Computed values

(0 1 0) orthorhombic MgZnS2 surface in Pnma, 7.3 Å slab; HISS (remark: doubtful: the cells may differ in a second way, such as a distortion that only some of them made, so their differences needn't come from the stated change); computed band gap 4.41 eV